At the PET-OMat-S (machine-learned potential) level, CoCu2 (P-3m1) (-3% biaxial strain in the (0001) plane) shows a volume of 11.0 Å³/atom.
According to r2SCAN meta-GGA, Cs2NaZnF6 (Fm-3m) (biaxial ε_∥ = -0.5%, (111) plane) has an energy relative to the unstrained cell of 0.204 meV/atom and a mean in-plane stress, positive in tension of -0.416 GPa.
At the DFT-LDA level, MgTaPtAu (P4mm) shows a density of states within about 0.4 eV of the Fermi level of 0.580 states/eV per atom.
According to optB88-vdW, Sr2IrCoSi2 (P-4m2) has an elastic constant C33 of 30.25 GPa, an elastic constant C44 of 31.86 GPa, a Poisson's ratio (Hill average) of 0.187, a longitudinal speed of sound in a polycrystal of 3.881 km/s, a transverse speed of sound in a polycrystal of 2.409 km/s and an elastic Debye temperature of 279.5 K.
At the r2SCAN meta-GGA level, SiTa (I-4m2) shows a density of states within about 0.2 eV of the Fermi level of 0.468 states/eV per atom and a mean Fermi velocity of 6.975 10⁵ m/s.
According to GW (G0W0 from PBEsol), Ba2LaSbO6 (R-3) (biaxial ε_∥ = -1.5%, (0001) plane) has a calculated smallest direct gap of 6.107 eV.
According to DFT-LDA, Mg2ZnAl (P2_1/m) (ordered P21/m structure with 0% unlike-atom pairs) has a density of states within about 0.4 eV of the Fermi level of 0.351 states/eV per atom.
According to r²SCAN+rVV10, MnRuCl6 (C2/m) (on the lattice of MnRuBr6) has a net magnetic moment of 0.87 μB/atom.
According to HSE06+D3, C4H8N2O2Se (P-1) has a calculated smallest direct gap of 3.514 eV and a hole mass (harmonic mean over directions) of 3.926 m_e.
According to WC, CaGe4O9 (C2) (biaxial ε_∥ = +1%, (010) plane) has a calculated smallest direct gap of 3.099 eV.
At the DFT (PBEsol) level, Pd8Sn3 (C2/m) ([100] axis strained uniaxially by +4.5%) shows a volume of 16.0 Å³/atom.
According to DFT (PBEsol), VMnCoNi (Pmmm) (remark: doubtful) has a lattice constant a of 3.449 Å, a lattice constant b of 3.535 Å, a lattice constant c of 3.555 Å, a density of 8.562 g/cm³ and a mean distance to the nearest neighbour of 2.470 Å.
At the r²SCAN+D3(BJ) level, AgCuAlInSe4 (I-4) shows a calculated smallest direct gap of 0.377 eV.
At the PET-OMat-S (machine-learned potential) level, Cs4Mg2SnSi (Amm2) shows a formation energy of -0.05 eV/atom.
According to DFT-LDA, 4H-germanium carbide (P6_3mc) ([0001] axis strained uniaxially by -4.5%) has a mean electronic relative permittivity of 7.841, a long-wavelength refractive index (mean over directions) of 2.800 and a birefringence (extraordinary less ordinary index) of -0.073.
At the DFT (PBEsol) level, TiFePb (P63/mmc) (remark: not the ground state) shows a formation energy of 0.12 eV/atom.
According to r²SCAN+D3(BJ), K2AgAuS2 (C2/m) has a formation energy of -0.87 eV/atom.
According to BEEF-vdW, CrRu3 (Pm-3m) has an elastic constant C44 of 215.5 GPa, a Poisson's ratio (Hill average) of 0.264, a longitudinal speed of sound in a polycrystal of 6.698 km/s, a transverse speed of sound in a polycrystal of 3.792 km/s and an elastic Debye temperature of 527.5 K.
At the PBEsol+D3 level, C4H6N4O4 (R-3) (under 6 GPa) shows a calculated smallest direct gap of 2.287 eV.
According to HSE06 hybrid DFT, Au2CuSb (P4/mmm) has a calculated band gap of 0.00 eV.
At the DFT (PBEsol) level, TiFe2Zn (P4/mmm) (remark: doubtful) shows a calculated band gap of 0.00 eV.
At the HSE06 hybrid DFT level, NiPtAg4Cu10 (Pm) (+3% uniaxial strain along [001]) shows a density of states within about 0.4 eV of the Fermi level of 0.261 states/eV per atom.
At the DFT (PBEsol) level, PtSbSe (P3m1) shows a longitudinal speed of sound in a polycrystal of 3.004 km/s, a transverse speed of sound in a polycrystal of 1.266 km/s and an elastic Debye temperature of 153.7 K.
At the rVV10 level, NbWMoS6 (P3m1) (-1.5% uniaxial strain along [11-20]) shows a volume of 18.7 Å³/atom.
At the DFT (PBEsol) level, vanadium monotelluride (Cmcm) ([100] axis strained uniaxially by -1.2%) shows a calculated band gap of 0.00 eV.
At the HSE06 hybrid DFT level, BaSrYNbO6 (I-4) (remark: doubtful) shows a mean electron effective mass of 0.82 m_e.
Measurements on SiS2 (orthorhombic, Ibam) find a density of 2.04 g/cm³. At the r²SCAN+rVV10 level, silicon disulfide (P2_1/c) shows a density of 2.095 g/cm³, a mean distance to the nearest neighbour of 2.131 Å, a lattice constant a of 6.530 Å, a lattice constant b of 15.57 Å, a lattice constant c of 11.50 Å and a β of the conventional cell of 90.87 °.
According to PET-OMat-S (machine-learned potential), LaYCo (Immm) has a formation energy of -0.12 eV/atom.
According to PET-MAD-S 1.6 (machine-learned potential), Sn7S6Te (R-3m) (remark: without LO-TO splitting) has a highest zone-center phonon frequency of 208 cm-1.
At the r2SCAN meta-GGA level, Ta3Re4Si (Pmmm) shows a density of 17.61 g/cm³, a mean distance to the nearest neighbour of 2.681 Å, a lattice constant a of 3.171 Å, a lattice constant b of 4.430 Å, a lattice constant c of 8.831 Å and a mean distance from the Ta site to its 8 nearest neighbours of 2.730 Å.
At the DFT (PBEsol) level, IrSn2 (Fm-3m) shows a density of states within about 0.2 eV of the Fermi level of 0.452 states/eV per atom, a mean Fermi velocity of 7.379 10⁵ m/s, a shear modulus (Hill average) of 36.51 GPa, a Young's modulus (Hill average) of 100.0 GPa, an elastic constant C11 of 183.1 GPa and an elastic constant C12 of 101.4 GPa.
According to r²SCAN+SOC, Y3InN (Pm-3m) (on the lattice of Y3TiN) (remark: doubtful) has a density of states within about 0.2 eV of the Fermi level of 0.401 states/eV per atom.